Computed values

r2SCAN predicts that monoclinic BaBiO3 (space group C2/m) has a theoretical density of 7.90 g/cm³, an energy relative to the most stable decomposition products of -21 meV per atom and a cohesive energy (E$_{coh}$) of 4.56 eV/atom. Measurements on BaBiO3 (orthorhombic) find a density of 7.88 g/cm³.